DFT results

When the band of the antisymmetric B-H stretch of BH2 bonded to Si (one mode per cell) at the reacting site after the step BH3(g) → BH2* + H* (at the two atoms of one dimer (bare Si and bare Si)) on clean Si(001)-2×1 (2.4 nm² cell) is calculated with r2SCAN+rVV10 (remark: not checked against measurements; the product may have lower forms), the infrared intensity I_⊥ (per cell, field perpendicular to the surface plane) is 0.0 km/mol.

When the band of the Si-O stretch of OH bonded to Si (mixed with the bend of OH bonded to Si; motion of the slab's own bonds; the higher in wavenumber of 2 such; 3 modes per cell) at the reacting site after the step O-H* + HfCp2Me2 → O-Hf(C5H5)2Me* + CH4 on α-cristobalite SiO2(101) with 4.9 single silanols per nm² (1.6 nm² cell) is calculated with r2SCAN+rVV10 (remark: not checked against measurements; the product may have lower forms), the infrared intensity I_⊥ (per cell, field perpendicular to the surface plane) is 23 km/mol.

When the band of the Ru-C stretch of CH bonded to two C and Ru (one mode per cell) at the reacting site after the step RuCp2 → C10H9Ru* + H* (RuCp2 dissociates at a C-H bond of a ring) on clean Ru(0001) surface (1.0 nm² cell) is calculated with rev-vdW-DF2 (remark: not checked against measurements; the product may have lower forms), the infrared intensity I_⊥ (per cell, field perpendicular to the surface plane) is 0.1 km/mol.

When the band of the Si-N stretch of NH2 bonded to Hf and Si (one mode per cell) at the reacting site after the step N-Hf(NH2)(NMe2)2* + NH3 → N-Hf(NH2)2(NMe2)* + HNMe2 (earlier: Hf(NMe2)4 binds at N-H and loses NMe2 as HNMe2, then NH3 replaces the grafted group's NMe2 with NH2, releasing HNMe2) on (0001) face of beta-Si3N4 carrying 6.0 NH2 sites and 6.0 NH sites per nm² (1.5 nm² cell) is calculated with PBEsol (remark: not checked against measurements; another conformer than in r2SCAN+rVV10; the product may have lower forms; rough, from few k-points), the IR intensity per cell summed over both in-plane directions is 0.7 km/mol.